First-principles data

Compound  Symmetry  Case  Theory  Remark  Result
radium barium niobium oxide (Ra₂BaNb₂O₈)  C2/c  temperature: 300  Boltzmann equation in the hybrid HSE06  -  HSE06-BTE average phonon linewidth normalized by frequency at 300 K 21.76 %
AgNiCoO4  P21/m  temperature: 300  Boltzmann equation in the hybrid HSE06  -  HSE06-BTE average phonon linewidth normalized by frequency at 300 K 12.20 %
CsNiO2  C2/m  temperature: 300  Boltzmann equation in the hybrid HSE06  -  HSE06-BTE average phonon linewidth normalized by frequency at 300 K 6.05 %; HSE06 BTE fraction of phonon thermal conductivity arising from intermode tunneling at 300 K 4.99 %
potassium nickel fluoride (KNiF₅)  Pna2₁  temperature: 300  Boltzmann equation in the hybrid HSE06  relaxed again to a c axis 6% longer than its try's  HSE06-BTE average phonon linewidth normalized by frequency at 300 K 31.20 %
magnesium nickel oxide (MgNiO₂)  R-3m  temperature: 300  Boltzmann equation in the hybrid HSE06  -  HSE06-BTE average phonon linewidth normalized by frequency at 300 K 1.19 %; HSE06 BTE fraction of phonon thermal conductivity arising from intermode tunneling at 300 K 1.18 %
cesium telluride (Cs₂Te₃)  Pnma  -  Boltzmann equation in the hybrid HSE06  -  HSE06-BTE average phonon linewidth normalized by frequency at 300 K 7.22 %
platinum vanadium oxide (PtVO₄)  Cmmm  temperature: 300  Boltzmann equation in the hybrid HSE06  -  HSE06-BTE average phonon linewidth normalized by frequency at 300 K 1.01 %; HSE06 BTE fraction of phonon thermal conductivity arising from intermode tunneling at 300 K 0.61 %
AsCd₂I  I-42d  temperature: 300  Boltzmann equation in the hybrid HSE06  -  HSE06-BTE average phonon linewidth normalized by frequency at 300 K 10.80 %
MnIn2O4  Fd-3m  temperature: 300  Boltzmann equation in the hybrid HSE06  -  HSE06-BTE average phonon linewidth normalized by frequency at 300 K 1.55 %; HSE06 BTE fraction of phonon thermal conductivity arising from intermode tunneling at 300 K 2.14 %
Ge₂Se  Cmmm  temperature: 300  Boltzmann equation in the hybrid HSE06  -  HSE06-BTE average phonon linewidth normalized by frequency at 300 K 0.76 %; HSE06 BTE fraction of phonon thermal conductivity arising from intermode tunneling at 300 K 1.21 %
AlB₂O₆V  R-3  temperature: 300, grain: 20  Boltzmann equation in the hybrid HSE06  -  HSE06-BTE average phonon linewidth normalized by frequency at 300 K 0.60 %; HSE06 BTE fraction of phonon thermal conductivity arising from intermode tunneling at 300 K 0.90 %
Cd₂IP  P2₁2₁2₁  -  Boltzmann equation in the hybrid HSE06  -  HSE06-BTE average phonon linewidth normalized by frequency at 300 K 30.90 %